Simulation summary

We ran ωB97M-V/SMD//B3LYP-D4 on TS2 (Ga(OH)2(H2O)-NHGa(OH)2(H2O) + HBr, Ga–N cleavage, GaN cluster model, aq.) (3 further explicit waters, etchant at 1 mol/L, its parts already together, a path on which the metal first binds the new group; at this point: Ga-N breaks) and found that its Ga-N Wiberg bond order (bond to the leaving group) is 0.12, its intrinsic atomic orbital charge on the central Ga is 1.14 e and its intrinsic atomic orbital charge on the leaving N is -0.98 e.
When the first saddle point along the Ga–N bond-breaking path for Ga(OH)2(H2O)-NHGa(OH)2(H2O) (GaN cluster model) + Cl⁻ in water (3 further explicit waters, etchant at 1 mol/L, a path on which the metal first binds the new group; at this point: Ga-Cl forms and H transfer) is calculated with ωB97M-V/SMD//B3LYP-D4, the Ga-N Wiberg bond order (bond to the leaving group) is 0.50, the intrinsic atomic orbital charge on the central Ga is 1.24 e, the intrinsic atomic orbital charge on the leaving N is -0.96 e and the Ga-Cl Wiberg bond order (forming bond) is 0.35.
When the first transition state in the aqueous cleavage of the Ga-N bond of Ga(OH)2(H2O)-NHGa(OH)2(H2O) (a cluster model of GaN) by oxalic acid (3 further explicit waters, etchant at 1 mol/L, a path on which the metal first binds the new group; at this point: Ga-O forms) is calculated with ωB97M-V/SMD//B3LYP-D4 (remark: the vibrations don't confirm a saddle), the Ga-N Wiberg bond order (bond to the leaving group) is 0.57, the intrinsic atomic orbital charge on the central Ga is 1.39 e, the intrinsic atomic orbital charge on the leaving N is -0.95 e and the Ga-O Wiberg bond order (forming bond) is 0.08.
We ran ωB97M-V/SMD//B3LYP-D4 on TS1 (Ga(OH)2(H2O)-NH2 + H3PO4, Ga–N cleavage, GaN cluster model, aq.) (3 further explicit waters, etchant at 1 mol/L, a path on which the metal first binds the new group; at this point: Ga-O forms and 2 H transfers) and found that its Ga-N Wiberg bond order (bond to the leaving group) is 0.46, its intrinsic atomic orbital charge on the central Ga is 1.34 e, its intrinsic atomic orbital charge on the leaving N is -0.77 e and its Ga-O Wiberg bond order (forming bond) is 0.15.
When TS1 (GaCl2(H2O)-NH2 + H3PO4, Ga–N cleavage, GaN cluster model, aq.) (3 further explicit waters, etchant at 1 mol/L, a path on which the metal first binds the new group; at this point: Ga-O forms) is calculated with ωB97M-V/SMD//B3LYP-D4, the Ga-N Wiberg bond order (bond to the leaving group) is 0.50, the intrinsic atomic orbital charge on the central Ga is 1.05 e, the intrinsic atomic orbital charge on the leaving N is -0.78 e and the Ga-O Wiberg bond order (forming bond) is 0.15.
We ran ωB97M-V/SMD//B3LYP-D4 on the intermediate in the aqueous cleavage of the Ga-N bond of [Ga(OH)3-NH2]⁻ (a cluster model of GaN in an alkali) by F⁻ (3 further explicit waters, etchant at 1 mol/L, a path on which the metal first binds the new group; at this point: with the bond whole and a new group other than water on the metal) (remark: continuum solvation is poor at so high a charge) and found that its Ga-N Wiberg bond order (bond to the leaving group) is 0.38, its intrinsic atomic orbital charge on the central Ga is 1.29 e, its intrinsic atomic orbital charge on the leaving N is -0.79 e and its Ga-F Wiberg bond order (new bond) is 0.43.
We ran ωB97M-V/SMD//B3LYP-D4 on the first transition state in the aqueous oxidation of the Ga-N bond of GaCl2(H2O)-NH2 (a cluster model of GaN) by H2O2 (3 further explicit waters, etchant at 1 mol/L, multistep oxidation; at this point: Ga-O forms and 3 H transfers) and found that its Ga-N Wiberg bond order (bond to the leaving group) is 0.45, its intrinsic atomic orbital charge on the central Ga is 1.03 e, its intrinsic atomic orbital charge on the leaving N is -0.77 e and its Ga-O Wiberg bond order (forming bond) is 0.39.
We ran ωB97M-V/SMD//B3LYP-D4 on the second transition state in the aqueous cleavage of the Ga-N bond of Ga(OH)2(H2O)-NHGa(OH)2(H2O) (a cluster model of GaN) by H2PO4⁻ (3 further explicit waters, etchant at 1 mol/L, a path on which the metal first binds the new group; at this point: Ga-N breaks) and found that its Ga-N Wiberg bond order (bond to the leaving group) is 0.12, its intrinsic atomic orbital charge on the central Ga is 1.32 e and its intrinsic atomic orbital charge on the leaving N is -0.99 e.
When the transition state in the aqueous cleavage of the Ga-N bond of Ga(OH)2(H2O)-NHGa(OH)2(H2O) (a cluster model of GaN) by OH⁻ (3 further explicit waters, etchant at 1 mol/L, hydrolysis; at this point: Ga-N breaks) is calculated with ωB97M-V/SMD//B3LYP-D4, the Ga-N Wiberg bond order (bond to the leaving group) is 0.14, the intrinsic atomic orbital charge on the central Ga is 1.30 e and the intrinsic atomic orbital charge on the leaving N is -0.98 e.
We ran ωB97M-V/SMD//B3LYP-D4 on the transition state in the aqueous cleavage of the Ga-N bond of Ga(OH)2(H2O)-NHGa(OH)2(H2O) (a cluster model of GaN) by water (helped by NH3) (3 further explicit waters, etchant at 1 mol/L, hydrolysis; at this point: Ga-N breaks) and found that its Ga-N Wiberg bond order (bond to the leaving group) is 0.14, its intrinsic atomic orbital charge on the central Ga is 1.30 e and its intrinsic atomic orbital charge on the leaving N is -0.98 e.
When the first transition state in the aqueous cleavage of the Ga-N bond of [Ga(OH)3-NH2]⁻ (a cluster model of GaN in an alkali) by HF2⁻ (3 further explicit waters, etchant at 1 mol/L, a path on which the metal first binds the new group; at this point: Ga-F forms) is calculated with ωB97M-V/SMD//B3LYP-D4 (remark: continuum solvation is poor at so high a charge), the Ga-N Wiberg bond order (bond to the leaving group) is 0.47, the intrinsic atomic orbital charge on the central Ga is 1.32 e, the intrinsic atomic orbital charge on the leaving N is -0.80 e and the Ga-F Wiberg bond order (forming bond) is 0.12.
When the intermediate in the aqueous cleavage of the Ga-N bond of Ga(OH)2(H2O)-NHGa(OH)2(H2O) (a cluster model of GaN) by HO2⁻ (keeping its O-O bond) (3 further explicit waters, etchant at 1 mol/L, a path on which the metal first binds the new group; at this point: with the bond whole and a new group other than water on the metal) is calculated with ωB97M-V/SMD//B3LYP-D4, the Ga-N Wiberg bond order (bond to the leaving group) is 0.55, the intrinsic atomic orbital charge on the central Ga is 1.34 e and the intrinsic atomic orbital charge on the leaving N is -0.95 e.
We ran ωB97M-V/SMD//B3LYP-D4 on the first transition state for Ga-N bond cleavage by HF with H3O⁺ in the GaN cluster model Ga(OH)2(H2O)-NHGa(OH)2(H2O) in water (3 further explicit waters, etchant at 1 mol/L, its parts already together, a path on which the metal first binds the new group; at this point: Ga-F forms) and found that its Ga-N Wiberg bond order (bond to the leaving group) is 0.56, its intrinsic atomic orbital charge on the central Ga is 1.40 e, its intrinsic atomic orbital charge on the leaving N is -0.94 e and its Ga-F Wiberg bond order (forming bond) is 0.14.
We ran ωB97M-V/SMD//B3LYP-D4 on the transition state in the aqueous cleavage of the Ga-N bond of Ga(OH)2(H2O)-NH2 (a cluster model of GaN) by water (3 further explicit waters, in pure water, hydrolysis; at this point: Ga-N breaks) and found that its Ga-N Wiberg bond order (bond to the leaving group) is 0.10, its intrinsic atomic orbital charge on the central Ga is 1.35 e and its intrinsic atomic orbital charge on the leaving N is -0.84 e.
We ran ωB97M-V/SMD//B3LYP-D4 on the intermediate in the aqueous cleavage of the Ga-N bond of Ga(OH)2(H2O)-NHGa(OH)2(H2O) (a cluster model of GaN) by NH2OH (by its O) (3 further explicit waters, etchant at 1 mol/L, a path on which the metal first binds the new group; at this point: with the bond whole and a new group other than water on the metal) and found that its Ga-N Wiberg bond order (bond to the leaving group) is 0.51, its intrinsic atomic orbital charge on the central Ga is 1.28 e and its intrinsic atomic orbital charge on the leaving N is -0.95 e.